Computed values

the reaction Hacac* → acac* + H* on Al/Sc-terminated Al3Sc(111) (Hacac: acetylacetone (enol), acac: acetylacetonate) was studied in RPBE//rev-vdW-DF2, where its forward activation barrier from the adsorbed reactant equals 0.57 eV and its transition-state energy relative to the gas-phase reactant equals 0.40 eV.

Within optB88-vdW//rev-vdW-DF2, the reaction Hf(N(CH3)2)2* → Hf(N(CH3)2)* + N(CH3)2* on Hf/N-terminated HfN(100) (remark: the same calculation in rev-vdW-DF2 missed its lab check; the program warned about an electronic state) is found to have a forward activation barrier from the adsorbed reactant of 1.49 eV.

the decomposition of surface-bound H₂ to 2 surface-bound hydrogen atoms on Ir(111) already carrying 13.6 F per nm² (simulation cell of 1.03 nm² in the surface plane) was studied in optB88-vdW//rev-vdW-DF2 (remark: the same calculation in rev-vdW-DF2 missed its lab check on clean surfaces' barriers), where its forward activation barrier from the adsorbed reactant equals 0.32 eV, its Ea of the reverse step, with the products adsorbed apart as the reference equals 0.36 eV and its transition-state energy relative to the gas-phase reactant equals -0.46 eV.

the reaction AlCl* → Al* + Cl* on Ni(111) was studied in RPBE//rev-vdW-DF2, where its forward activation barrier from the adsorbed reactant equals 1.25 eV and its transition-state energy relative to the gas-phase reactant equals -1.25 eV.